Compound  System  Functional  Remark  A_iso(¹¹⁵In) [MHz]  ¹¹⁵In HFCC (smallest-magnitude principal component) [MHz]  A_mid(¹¹⁵In) (hyperfine principal value of intermediate magnitude) [MHz]  ¹¹⁵In hyperfine coupling tensor principal component (largest in magnitude) [MHz]
amorphous-phase InGaZnO4  In atom (neighbours O at 2.09, 2.11, 2.14, 2.17 and 2.21 Å; nearest metal Zn at 3.12 Å; 5.17 Å from the defect) at an O vacancy (charge +1; the missing O was bonded to 1 In, 1 Ga and 1 Zn; nearest metals In at 1.9 Å, Zn at 2.1 Å, Ga at 2.3 Å, In at 3.0 Å and In at 3.4 Å)  r2SCAN meta-GGA  not checked against measurements; a learned potential made the glass; it may ionize in a larger cell; this method's Ga and In couplings were 30 to 70% too small in two measured radicals; the isotropic part lacks core polarization; this form is never the stable one in HSE06  125  123  123  128
amorphous 10:1:1 indium-gallium-zinc oxide  In atom (neighbours O at 2.04, 2.11, 2.14, 2.19 and 2.19 Å; nearest metal In at 3.11 Å; 2.82 Å from the defect) at interstitial H (charge 0; as H on metal; nearest metals Zn at 1.7 Å, In at 2.2 Å, In at 2.8 Å, In at 3.0 Å and Ga at 3.2 Å)  HSE06 on r2SCAN geometries  a learned potential made the glass; the structure isn't a minimum in HSE06; this method's Ga and In couplings were 30 to 70% too small in two measured radicals; the isotropic part lacks core polarization; this form is never the stable one in HSE06  -40.0  -38.8  -39.7  -41.6
amorphous In-Ga-O with In:Ga = 1:1  In atom (neighbours O at 2.05, 2.09, 2.13, 2.18 and 2.20 Å; nearest metal In at 3.35 Å; 4.28 Å from the defect) at an O vacancy (charge +1; the missing O was bonded to 3 Ga; nearest metals Ga at 2.0 Å, Ga at 2.0 Å, Ga at 2.4 Å, In at 3.4 Å and Ga at 3.7 Å)  r2SCAN meta-GGA  not checked against measurements; a learned potential made the glass; it may ionize in a larger cell; this method's Ga and In couplings were 30 to 70% too small in two measured radicals; the isotropic part lacks core polarization; this form is never the stable one in HSE06  71.9  71.4  71.4  72.9
amorphous 2:1:2 indium-gallium-zinc oxide  In atom (neighbours O at 2.12, 2.16, 2.18, 2.19, 2.19 and 2.51 Å; nearest metal Zn at 2.99 Å; 3.95 Å from the defect) at an O vacancy holding one H (charge 0; as H on metal; the missing O was bonded to 2 In and 1 Ga; nearest metals Ga at 1.6 Å, In at 1.8 Å, In at 3.2 Å, Ga at 3.2 Å and Zn at 3.5 Å)  r2SCAN meta-GGA  not checked against measurements; a learned potential made the glass; this method's Ga and In couplings were 30 to 70% too small in two measured radicals; the isotropic part lacks core polarization; this form is never the stable one in HSE06  -35.1  -34.3  -34.6  -36.3
amorphous 1:1:2 indium-gallium-zinc oxide  In atom (neighbours O at 2.03, 2.05, 2.06, 2.17 and 2.37 Å; nearest metal Zn at 3.23 Å; 3.92 Å from the defect) at an O vacancy (charge +1; the missing O was bonded to 1 In, 1 Ga and 2 Zn; nearest metals Zn at 2.2 Å, Ga at 2.3 Å, In at 2.5 Å, Zn at 2.7 Å and Zn at 2.9 Å)  LAK on r2SCAN geometries  not checked against measurements; a learned potential made the glass; the isotropic part lacks core polarization; this form is never the stable one in HSE06  53.6  52.5  53.0  55.2
amorphous In-Ga-O with In:Ga = 1:2  In atom (neighbours O at 2.12, 2.13, 2.18, 2.21, 2.29 and 2.39 Å; nearest metal Ga at 3.25 Å; 4.34 Å from the defect) at interstitial H (charge 0; as H on metal; nearest metals Ga at 2.1 Å, Ga at 2.5 Å, In at 2.5 Å, Ga at 2.6 Å and Ga at 3.1 Å)  HSE06 on r2SCAN geometries  a learned potential made the glass; this method's Ga and In couplings were 30 to 70% too small in two measured radicals; the isotropic part lacks core polarization; this form is never the stable one in HSE06  26.0  23.4  23.8  30.7
amorphous In-Ga-Zn oxide (In:Ga:Zn = 2:1:1)  In atom (neighbours O at 1.99, 2.06, 2.10 and 2.24 Å; nearest metal Ga at 3.15 Å; 2.25 Å from the defect) at an O vacancy (charge +1; the missing O was bonded to 1 In, 1 Ga and 1 Zn; nearest metals Ga at 1.8 Å, In at 2.3 Å, Zn at 2.6 Å, Ga at 3.4 Å and Zn at 3.5 Å)  HSE06 on r2SCAN geometries  not checked against measurements; a learned potential made the glass; it may ionize in a larger cell; this method's Ga and In couplings were 30 to 70% too small in two measured radicals; the isotropic part lacks core polarization; this form is never the stable one in HSE06  519  491  495  570
amorphous In-Ga-Zn oxide (In:Ga:Zn = 1:2:1)  In atom (neighbours O at 2.10, 2.16, 2.21, 2.22, 2.25 and 2.34 Å; nearest metal Zn at 2.92 Å; 2.89 Å from the defect) at interstitial H (charge 0; as H on metal; nearest metals Zn at 1.7 Å, Ga at 2.5 Å, Ga at 2.8 Å, Ga at 2.9 Å and In at 2.9 Å)  LAK on r2SCAN geometries  a learned potential made the glass; the isotropic part lacks core polarization; this form is never the stable one in HSE06  -26.7  -25.2  -26.6  -28.3
amorphous 1:3:2 indium-gallium-zinc oxide  In atom (neighbours O at 2.10, 2.13, 2.19, 2.27 and 2.45 Å; H at 1.99 Å; nearest metal Ga at 3.00 Å; 1.99 Å from the defect) at an O vacancy holding one H (charge 0; as H on metal; the missing O was bonded to 1 In and 2 Ga; nearest metals Ga at 1.6 Å, Ga at 1.9 Å, In at 2.5 Å, Zn at 3.3 Å and In at 3.5 Å)  r2SCAN meta-GGA  not checked against measurements; a learned potential made the glass; it may ionize in a larger cell; this method's Ga and In couplings were 30 to 70% too small in two measured radicals; the isotropic part lacks core polarization; this form is never the stable one in HSE06  776  742  742  844
amorphous In-Zn-O with In:Zn = 1:1  In atom (neighbours O at 2.08, 2.12, 2.23 and 2.41 Å; nearest metal Zn at 2.94 Å; 1.69 Å from the defect) with the most spin in its sphere at an O vacancy (charge +1; the missing O was bonded to 1 In and 3 Zn; nearest metals In at 1.7 Å, Zn at 2.2 Å, Zn at 2.4 Å, Zn at 2.9 Å and Zn at 3.3 Å)  HSE06 on r2SCAN geometries  not checked against measurements; a learned potential made the glass; it may ionize in a larger cell; this method's Ga and In couplings were 30 to 70% too small in two measured radicals; the isotropic part lacks core polarization; this form is never the stable one in HSE06  3902  3818  3823  4064
amorphous 3:1:2 indium-gallium-zinc oxide  In atom (neighbours O at 2.13, 2.13, 2.20 and 2.33 Å; nearest metal Zn at 3.07 Å; 2.05 Å from the defect) with the most spin in its sphere at an O vacancy (charge +1; the missing O was bonded to 3 In; nearest metals In at 2.1 Å, In at 2.3 Å, In at 3.0 Å, Zn at 3.4 Å and Zn at 3.4 Å)  r2SCAN meta-GGA  not checked against measurements; a learned potential made the glass; it may ionize in a larger cell; this method's Ga and In couplings were 30 to 70% too small in two measured radicals; the isotropic part lacks core polarization; this form is never the stable one in HSE06  4277  4197  4201  4432